Computed values

O7 Ti2 Zn3 (100) (No. 36) by r2SCAN meta-GGA => ionization potential 6.47 eV
Cu1 Nd3 O6 (111) (No. 12) by r2SCAN meta-GGA (remark: 4f levels left out) => ionization potential 5.45 eV
YAl3Te6 (P2/m), (100) surface by r2SCAN+rVV10 => ionization potential 5.16 eV
As2 Dy1 Li3 (0001) (No. 164) by r2SCAN meta-GGA (remark: 4f levels left out) => ionization potential 3.01 eV